CrB-type strontium monogermanide (No. 63), (001) slab, 18.6 Å film; vdW-DF3-opt2; work function Φ 2.98 eV
CuCd2GaTe4 (No. 121); DSH; calculated width of the largest electronic gap close to EF 1.599 eV; calculated gap between the highest occupied and lowest unoccupied levels 1.599 eV
Zr2TiRh3 (Immm), neutral Zr interstitial, 36-atom cell, from the pure elements; DFT-PBEsol; formation energy 4.49 eV
ZrNi5Al4 (P4/mmm); EAM (force field) (remark: without LO-TO splitting); highest-frequency Γ mode without LO–TO splitting 285 cm⁻¹
Zr2ZnN (No. 63), (001) slab, 6.6 Å film; DFT (r2SCAN); average nearest-neighbor distance 2.314 Å; z_max − z_min of the slab's atomic positions 4.678 Å; minimum nearest-neighbour distance 2.174 Å
Cr2TaNbC4 (R-3m), Zr substituting for Nb, 1 in 4; DFT-PBEsol (remark: doubtful: the cells may differ in a second way, such as a distortion that only some of them made, so their differences needn't come from the stated change); net μ_spin per cell 12.17 Bohr magnetons
YbPdPb (No. 189), Au incorporated on the Pd sublattice (next to 3 Pb and 6 Yb), 16.7% Au; DFT (r2SCAN) (remark: doubtful); lattice parameter a 7.904 Å; c 3.819 Å; atomic volume change ΔΩ/Ω0 1.238 %
BaPdP (No. 109), (100) slab, 6.6 Å film; r2SCAN+SOC; γ_surf 0.93 J m⁻²
indium nitride (No. 139), neutral vacant In site, under -2.4% of biaxial strain in the (001) plane, 32-atom cell; DFT (LDA); electronic density of states near the Fermi level (within about 0.4 eV) 0.425 states/eV per atom
TaW3Mo (No. 42); DFT-PBEsol; elastic-constant Debye temperature TD 362.8 K
TiNb2B2 (No. 127), (101) slab, 11.5 Å film; DFT (r2SCAN); electronic density of states near the Fermi level (within about 0.2 eV) 0.670 states/eV per atom
LuCo2Ge2 (No. 139); MS-B86bl (remark: doubtful: it includes the strain energy of another functional's geometry); ΔHf -0.61 eV/atom
ZrAgAl (Cmcm), (100) surface, 9.3 Å film; r2SCAN-L; work function Φ 3.59 eV
ZrMoS2Te2 (No. 8), 2D sheet, 2 layers; HSE06+D3(BJ) (remark: doubtful); work function Φ 6.02 eV
TaW2MoSe8 (No. 8), neutral vacant W site (site 1 of 2), 24-atom cell; r2SCAN+D3(BJ); avg. 1NN radial relaxation around the defect (+ outward, − inward) 0.041 Å; maximum displacement of a host atom from its unrelaxed position 0.482 Å
MgPb2S3 (No. 164); r2SCAN+SOC; electron effective mass 0.33 m0
BaMgS2 (No. 62); HISS+SOC; calculated Eg (direct) 3.768 eV; hole effective mass (harmonic mean over directions) 0.743 m0
TaRhCu4 (No. 216); DFT (r2SCAN); volume per atom 12.6 A^3/atom
HfFe4Ge6 (No. 121), (001) slab, 4.3 Å film; DFT (r2SCAN); highest spin magnetic moment among all atomic sites 2.801 Bohr magnetons
Ba4N2HBr (No. 166), (11-20) slab, 8.0 Å film; hybrid DFT (HSE06); γ_surf 0.32 J m⁻²
AgZn2Ga (No. 160), (11-20) slab, 4.4 Å film; hybrid DFT (HSE06); calculated bandgap 0.00 eV
Ge4SSe3, 2D sheet; DFT-PBEsol; ionization potential (IP) 4.35 eV
boron monoselenide (No. 160), 2D sheet, 1 layer; r2SCAN+D3(BJ); hole effective mass (harmonic mean over directions) 0.213 m0
Bi2SeO6 (No. 68), (110) slab, 8.0 Å film; DFT (LDA) (remark: doubtful: it includes the strain energy of another functional's geometry); γ_surf 0.48 J m⁻²